compound, symmetry, method, hole mass (harmonic mean over directions) [m_e], shear modulus (Hill average) [GPa], Young's modulus (Hill average) [GPa], highest zone-centre vibration of the computed cell [cm⁻¹], energy of mixing from TiPtGe and TiPtSi in the F-43m structure [meV/atom], Poisson's ratio (Hill average)
Ti4Pt4Si3Ge, P-43m, r²SCAN, 0.679, 74.81, 196.7, 366.8, -0.775, 0.315